Within DFT (r2SCAN), substitutional hafnium on the scandium site (Hf_Sc) in ScCrS3 (scandium chromium sulfide) [R-3, #148] (1-in-6 replacement) is found to have a total spin moment per cell of 19 Bohr magnetons and a max. atomic spin moment ms of 3.012 Bohr magnetons.
Within AM05, Sn substituting for Sb in RbLi2SbBr6 [R-3] (1 in 4) is found to have a total spin moment per cell of 0.990 Bohr magnetons and a max. atomic spin moment ms of 0.260 Bohr magnetons.
A neutral phosphorus vacancy (V_P) (next to 4 In) in In5AlP2As4 [P3m1, #156] (supercell size: 48 atoms) was studied in r2SCAN+rVV10 (remark: doubtful: the moment doesn't fit the electron count, so bands are partly filled on this k-mesh), where its total spin moment per cell equals 0.556 Bohr magnetons and its max. atomic spin moment ms equals 0.040 Bohr magnetons.
Within EV93, substitutional germanium on the phosphorus site (Ge_P) (next to 2 Al and 2 B) in GaAl3B2P6 [C2, #5] (1-in-18 replacement) is found to have a total spin moment per cell of 0.979 Bohr magnetons and a max. atomic spin moment ms of 0.218 Bohr magnetons.